Task: estimate the LDA result for a neutral Ti vacancy (site 1 of 2) in Ti3CoS6 (space group R-3) (30-atom cell) (remark: doubtful: the result may owe much to the strain of another method's geometry).
Answer: M_tot per cell 0.742 μ_B and maximum local spin moment 0.649 μ_B

Q: What does mBEEF give for a W_{V} center in L12 VCo3 (1 in 8)?
A: The density of states within about 0.4 eV of the Fermi energy is 0.688 states/eV per atom.

Task: estimate the PBEsol result for the (010) surface of ScMo5 (space group Cmmm) (9.6 Å film).
Answer: WF 4.02 eV

Task: estimate the HSE12s result for a Pb_{Sb} center (site 1 of 2) in MnCoSb (space group Fm-3m, no. 225) (1 in 8).
Answer: density of states within about 0.4 eV of the Fermi energy 0.388 states/eV per atom, spin polarization near E_F -40.38 %, M_tot per cell 49.16 μ_B and maximum local spin moment 4.657 μ_B

Task: estimate the LDA result for the (100) facet of Cd4AsSe2I (space group I-42m, no. 121) (6.2 Å film).
Answer: electron affinity χ 4.06 eV

Task: estimate the PET-OMat-S (machine-learned potential) result for a Zn_{Nb} center in A15 niobium-germanium (space group Pm-3n, no. 223) (1 in 24).
Answer: energy of substitution 0.65 eV

Task: estimate the MACE-MPA-0 (machine-learned potential) result for Zn3CdSe8 (space group R-3).
Answer: formation energy per atom -0.34 eV per atom

Task: estimate the HSE06 result for the (11-20) facet of AlB3N4 (space group R3m, no. 160) (5.4 Å film).
Answer: surface energy σ 0.41 J m⁻²

Task: estimate the vdW-DF-cx result for Lu substituting for Sc in LiScAuAl (space group F-43m) (1 in 8) (remark: doubtful: it includes the strain energy of another functional's geometry).
Answer: energy of substitution 0.26 eV

Task: estimate the PBEsol result for Ir substituting for In in InGaZnO4 (space group R3m) (1 in 7).
Answer: energy of substitution 2.94 eV

Task: estimate the PET-OMat-S (machine-learned potential) result for Bi substituting for Se (site 3 of 4) in MgCd5Se4Te2 (space group P3m1) (1 in 12).
Answer: energy of substitution 2.15 eV

Task: estimate the PBEsol result for a Ni_{Ge} center in tungsten digermanide (space group I4/mmm, no. 139) (10% Ni).
Answer: density of states within about 0.4 eV of the Fermi energy 0.413 states/eV per atom

Q: What does AM05 give for the (010) facet of W6Mo (space group Fmmm, no. 69) (8.9 Å film) (remark: doubtful: it includes the strain energy of another functional's geometry)?
A: The surface energy σ is 3.66 J m⁻².

Q: What does PET-OMat-S (machine-learned potential) give for the (10-10) facet of YAuSi (space group P-62m, no. 189) (6.0 Å film)?
A: The surface energy σ is 1.35 J m⁻².

Q: What does LDA give for a Zn_{Pt}^× center in HfPtNiZn (space group F-43m, no. 216) (32-atom cell)?
A: The density of states within about 0.4 eV of the Fermi energy is 0.571 states/eV per atom.

Q: What does PBEsol+D3(BJ) give for a Te_{Cl} center in cesium silver indium chloride (space group I4/mmm, no. 139) (1 in 18)?
A: The M_tot per cell is 1 μ_B and the maximum local spin moment is 0.342 μ_B.